DFT results

amorphous SiO2 with 4.1 Si-CH3 per nm², etch step (*O)3Si(CH3) + HF(g) + H2O(g) → (*O)2SiF(CH3) + *OH + H2O(g) (HF breaking the Si-O back bond, with H2O as the proton's relay), at the Si that starts bonded to O at 1.62, O at 1.64, O at 1.67 and C at 1.85 Å, whose 1.62 Å bond breaks, 1.45 nm² cell by r²SCAN+rVV10 (remark: this method missed its lab check on barriers; may include the release of crowding strain; one patch of a glass that a learned potential made; one site of one small amorphous model) -> activation barrier (from the adsorbed state) 0.84 eV, transition-state energy (relative to the separated reactants) -0.25 eV, reverse barrier (from the adsorbed products) 0.54 eV
otherwise clean Si(001)-2×1, reaction SnH2* → SnH* + H* (decomposition of an adsorbed fragment; the group's H moves to a surface Si atom that is bonded to its site) bridging neighbouring atoms of two dimers in one row (Si and Si), 2.36 nm² cell by HSE06-D3(BJ)//r²SCAN+rVV10 (remark: r2SCAN+rVV10 missed its lab check on barriers; a state with two lone dangling bonds may have a lower, spin-polarized form) -> activation barrier 0.59 eV, reverse barrier 1.00 eV